Formula  Symmetry  Functional  Result
Cu1 Fe1 Ni5  Imm2  SevenNet-0 (machine-learned potential)  lowest ω_opt(Γ) (< 0 if imaginary) 68.72 cm⁻¹
Zr2Ag2Tl3Sn  Fmmm  PBEsol  formation energy from the elements -0.1 eV per atom